Q: What does HSE06-D3(BJ) on r²SCAN+rVV10 geometries give for a MoSSe/MoSSe bilayer whose lower layer has its Se side up and upper layer its Se side down (S-Mo-Se then Se-Mo-S from the bottom), sliding from AbA BcB to AbA CaC (under +2% biaxial strain, stacking listed bottom to top, anions in uppercase) (remark: not checked against measurements)?
A: The change in electrostatic potential difference across the slab (vacuum above minus vacuum below) is 82.7 mV and the reversible 2D polarisation P_⊥ (half the absolute change in perpendicular dipole moment per unit area) is 0.366 pC/m.

Q: What does HSE06-D3(BJ) on r²SCAN+rVV10 geometries give for a parallel bilayer of GaS sliding from AbbA BccB to AbbA CaaC stacking (under a vertical pressure of 2 GPa, sites lettered from the bottom, anions in capitals) (remark: not checked against measurements)?
A: The change in electrostatic potential difference across the slab (vacuum above minus vacuum below) is 30.5 mV and the reversible 2D polarisation P_⊥ (half the absolute change in perpendicular dipole moment per unit area) is 0.135 pC/m.

Q: What does HSE06-D3(BJ) on r²SCAN+rVV10 geometries give for a bilayer of α-In2Se3-type Al2Se3 (fourfold side down) sliding from AbBcA BcCaB to AbBcA CaAbC stacking (sites lettered from the bottom, anions in capitals) (remark: not checked against measurements)?
A: The change in electrostatic potential difference across the slab (vacuum above minus vacuum below) is -26.1 mV and the reversible 2D polarisation P_⊥ (half the absolute change in perpendicular dipole moment per unit area) is 0.116 pC/m.

Task: estimate the HSE06-D3(BJ) on r²SCAN+rVV10 geometries result for a bilayer of GaSe-type GaInS2 (S-In-Ga-S from the bottom) on SnSe2 sliding from AbC AbbA to AbC BccB stacking (site letters run upward, cations lowercase and anions uppercase, layers constrained to equal in-plane lattice constants) (remark: not checked against measurements).
Answer: change in electrostatic potential difference across the slab (vacuum above minus vacuum below) -3.8 mV and reversible 2D polarisation P_⊥ (half the absolute change in perpendicular dipole moment per unit area) 0.017 pC/m